First-principles data

Ru(0001) (clean surface), reaction [C2H3O2]* + HfCp2Cl2 → Cl* + [C2H3O2]Hf(C5H5)2Cl* (HfCp2Cl2 = dichlorobis(cyclopentadienyl)hafnium) at a full inhibitor layer of acetic acid (bound by AcOH → C2H3O2* + ½ H2; 7.6 per nm²), less one molecule per cell,, lateral cell area 1.57 nm², under 10 Pa of gas by transition-state theory on r2SCAN+rVV10 (remark: not checked against measurements; from a constrained structure, not a true saddle; with estimated vibrations) → log10 of the net turnover frequency in s⁻¹ at 150 °C, neglecting competing reactions -18.5, log10 of the net turnover frequency in s⁻¹ at 250 °C, neglecting competing reactions -15.4, log10 of the net turnover frequency in s⁻¹ at 350 °C, neglecting competing reactions -13.3